DFT results

When a Pb-for-Zn substitution in zincite (zinc(II) oxide) (charge +1, spin 1/2, about C3v symmetry, nucleus: Zn with 4 O at 1.95 to 2.01 Å, 3.31 Å from the atom with the most spin, mean of 3 alike) is calculated with hybrid DFT (HSE06) (remark: the isotropic part lacks core polarization), the isotropic hyperfine coupling constant of ⁶⁷Zn is -2.66 MHz and the axial component (A∥ − A_iso)/2 of the ⁶⁷Zn hyperfine tensor is 0.32 MHz. When C on O's site next to Zn on Al's site in alpha-Al2O3 (space group R-3c) (charge 0, spin 1/2, about C1 symmetry, nucleus: Zn with 4 O at 1.93 to 2.11 Å, part of the defect, 2.46 Å from the atom with the most spin) is calculated with PBEsol on HSE06 geometries (remark: this charge is never the stable one; the isotropic part lacks core polarization), the isotropic hyperfine coupling constant of ⁶⁷Zn is 4.33 MHz and the axial component (A∥ − A_iso)/2 of the ⁶⁷Zn hyperfine tensor is 4.20 MHz. We ran PBEsol on HSE06 geometries on Cl on O's site next to Zn on Ga's site in β-Ga2O3 (space group C2/m) (charge +1, spin 1/2, on the Ga site with 4 O at a mean 1.84 Å and the O site with 3 Ga at a mean 1.91 Å, about C1 symmetry, nucleus: Zn with 3 O at 1.84 to 1.93 Å and 1 Cl at 2.31 Å, part of the defect, 1.93 Å from the atom with the most spin) (remark: the isotropic part lacks core polarization) and found that its isotropic hyperfine coupling constant of ⁶⁷Zn is -11.8 MHz and its axial component (A∥ − A_iso)/2 of the ⁶⁷Zn hyperfine tensor is -1.33 MHz. When an O vacancy paired with a Zn-on-Ga antisite defect in monoclinic InGaZnO4 (IGZO) (space group P2/m) (Ga and Zn ordered in rows, charge 0, spin 1/2, on the O site with 2 Ga and 2 Zn at a mean 1.99 Å, about Cs symmetry, nucleus: Zn with 4 O at 1.97 to 2.12 Å, part of the defect, 3.35 Å from the atom with the most spin) is calculated with PBEsol on HSE06 geometries (remark: this charge is never the stable one; the isotropic part lacks core polarization), the isotropic hyperfine coupling constant of ⁶⁷Zn is 55.2 MHz and the axial component (A∥ − A_iso)/2 of the ⁶⁷Zn hyperfine tensor is 2.97 MHz. When a Zn-for-Ga substitution paired with a Cd-for-Ga substitution in wurtzite gallium(III) nitride (charge -1, spin 1/2, about C1 symmetry, nucleus: Zn with 4 N at 2.00 to 2.02 Å, part of the defect, 2.01 Å from the atom with the most spin) is calculated with DD-PBE0 on HSE06 geometries (remark: the isotropic part lacks core polarization), the isotropic hyperfine coupling constant of ⁶⁷Zn is -29.9 MHz and the axial component (A∥ − A_iso)/2 of the ⁶⁷Zn hyperfine tensor is -4.64 MHz. We ran DD-PBE0 on HSE06 geometries on a Zn-for-Al substitution paired with a Si-for-Al substitution in 2H-aluminum nitride (charge +1, spin 1/2, about C1 symmetry, nucleus: Zn with 4 N at 1.95 to 2.22 Å, part of the defect, 2.22 Å from the atom with the most spin) (remark: the isotropic part lacks core polarization) and found that its isotropic hyperfine coupling constant of ⁶⁷Zn is -52.8 MHz and its axial component (A∥ − A_iso)/2 of the ⁶⁷Zn hyperfine tensor is 8.80 MHz. We ran DD-PBE0 on HSE06 geometries on a Na interstitial defect paired with a substitutional Zn impurity in diamond cubic silicon (charge 0, spin 1/2, about Cs symmetry, nucleus: Zn with 4 Si at 2.29 to 2.71 Å and 1 Na at 2.50 Å, part of the defect, 2.71 Å from the atom with the most spin) (remark: probably depends on the cell's size; the isotropic part lacks core polarization) and found that its isotropic hyperfine coupling constant of ⁶⁷Zn is -1.61 MHz and its axial component (A∥ − A_iso)/2 of the ⁶⁷Zn hyperfine tensor is 5.95 MHz. We ran DD-PBE0 on HSE06 geometries on Zn on Si's site in zinc-blende SiGe (space group F-43m) (an ordered alloy, charge -1, spin 1/2, about Cs symmetry, nucleus: Zn with 4 Ge at 2.38 to 2.50 Å, part of the defect, 2.5 Å from the atom with the most spin) (remark: probably depends on the cell's size; the isotropic part lacks core polarization) and found that its isotropic hyperfine coupling constant of ⁶⁷Zn is -6.32 MHz and its axial component (A∥ − A_iso)/2 of the ⁶⁷Zn hyperfine tensor is 6.25 MHz. When a Zn-for-In substitution paired with a N-for-O substitution in bixbyite indium sesquioxide (space group Ia-3) (charge +2, spin 1, on the In site with 6 O at a mean 2.19 Å, about C1 symmetry, nucleus: Zn with 4 O at 1.98 to 2.10 Å and 1 N at 2.21 Å, part of the defect, 2.21 Å from the atom with the most spin) is calculated with DD-PBE0 on HSE06 geometries (remark: the isotropic part lacks core polarization), the isotropic hyperfine coupling constant of ⁶⁷Zn is -1.21 MHz and the axial component (A∥ − A_iso)/2 of the ⁶⁷Zn hyperfine tensor is 1.90 MHz.